Simulation summary

Calculations on Cs3Hf12N16 (space group R32) with r2SCAN+rVV10 (remark: with most of the surface rearranged) yield an area-averaged γ of the equilibrium crystal shape (ECS) of 0.70 J/m^2, a relative area of the most exposed facet family in the Wulff construction of 71 %, a Wulff shape flatness of 5.2, an elongation of the equilibrium morphology of 1, a particle sphericity from the Wulff construction of 0.59 and a ΔEf (5 nm particle) of -1.610 eV/atom.
Calculations on Li2TlMgSbSe4 (space group Cm) with G0W0 with spin-orbit coupling yield a calculated band gap of 1.21 eV.
Calculations on Ba2NiIrO6 (space group P-6m2) with r2SCAN+U yield a density ρ of 7.74 g/cc, a signed distance to the hull of all other phases (positive above) of 31 meV/atom and a DOS at EF of 0.15 per eV per atom.
With r²SCAN, we obtain for the (10-1) facet of Bi4O5F2 (space group P2_1) an ionization potential (IP) of 5.49 eV.